Computed values

With PBEsol, we obtain for Rb4F3Br (Pmmm) a formation energy per atom of -2.41 eV atom⁻¹.

With SevenNet-0 (machine-learned potential), we obtain for Pd3Au8 (C2/m) a formation energy per atom of -0.08 eV atom⁻¹.